Computed values

Task: estimate the DFT (PBEsol) result for the inverse Heusler Mn₂RuSi(110) surface (4.0 Å thick film).
Answer: surface energy 2.80 J m-2

Task: estimate the DFT (PBE) result for the rutile hafnium dioxide(100) surface (12.0 Å thick film) (remark: doubtful: it includes the strain energy of another functional's geometry).
Answer: surface energy 1.27 J m-2